First-principles data

ωB97M-V//ωB97X-D3(BJ) predicts that the gas-phase dissociative electron attachment e⁻ + SiMe3(NH2) → SiMe3 + NH2⁻ (remark: not checked against measurements) has a 0 K thermochemical threshold energy of 4.05 eV.
r²SCAN-D4//ωB97X-D3(BJ) gives the gas-phase dissociative ionization e⁻ + InEtCl → InEt⁺ + Cl + 2 e⁻ (remark: not checked against measurements) a 0 K thermochemical threshold energy of 9.92 eV.